Computed values

hexagonal Ta5N6 (0001)/cubic LaSe (100) interface by r2SCAN+rVV10 -> work of separation per unit area 1.60 J/m², shortest interfacial contact distance 2.53 Å, ΔΦ (Ta5N6 relative to LaSe) 1.67 eV
P21/c BaO2H2(001) on I-42d CuGaSe2(101) by r2SCAN+rVV10 -> work of separation per unit area 0.557 J/m², shortest interfacial contact distance 1.94 Å, interface dipole Δ -1.85 eV
R-3m RbDyS2(11-20) on P63/mmc MoTe2(0001), fit 2 by r2SCAN+rVV10 -> work of separation per unit area 0.307 J/m², shortest interfacial contact distance 3.54 Å, interface dipole Δ -0.432 eV
cubic MgSe2 (110)/hexagonal MoTe2 (0001) interface, coincidence cell 2 by r2SCAN+rVV10 -> work of separation per unit area 0.309 J/m², shortest interfacial contact distance 3.02 Å, interface dipole Δ 0.288 eV
P63/mmc InSe(0001) on R3m MoS2(0001) by r2SCAN+rVV10 -> work of separation per unit area 0.244 J/m², shortest interfacial contact distance 3.38 Å, interface dipole Δ 0.0283 eV
R-3m RbNdO2(10-14) on Pm-3m SrTiO3(110) by r2SCAN+rVV10 -> work of separation per unit area 0.627 J/m², shortest interfacial contact distance 2.47 Å, interface dipole Δ -1.54 eV
tetragonal Nb3Si (110)/cubic ScAl3 (110) interface, coincidence cell 2 by r2SCAN+rVV10 -> work of separation per unit area 3.50 J/m², shortest interfacial contact distance 2.54 Å, ΔΦ (Nb3Si relative to ScAl3) 0.570 eV
C54 RuAl2 (111)/orthorhombic LiC (101) interface by r2SCAN+rVV10 -> work of separation per unit area 0.954 J/m², shortest interfacial contact distance 2.07 Å, interface dipole Δ 1.90 eV
rutile-type IrO2 (100)/cubic CeO2 (110) interface by r2SCAN+rVV10 (remark: this method failed a lab check: work of separation) -> work of separation per unit area 1.51 J/m²
Fm-3m Ir(100) on Fm-3m Au(100), fit 2 by r2SCAN+rVV10 -> work of separation per unit area 3.56 J/m², shortest interfacial contact distance 2.70 Å, ΔΦ (Ir relative to Au) 0.665 eV
cubic MgAg (111)/hexagonal Nb4AlC3 (0001) interface by r2SCAN+rVV10 -> work of separation per unit area 2.75 J/m², shortest interfacial contact distance 2.67 Å, ΔΦ (MgAg relative to Nb4AlC3) -0.671 eV
hexagonal NbB2 (10-11)/bixbyite Lu2O3 (110) interface by r2SCAN+rVV10 (remark: this method failed a lab check: work of separation) -> work of separation per unit area 1.35 J/m²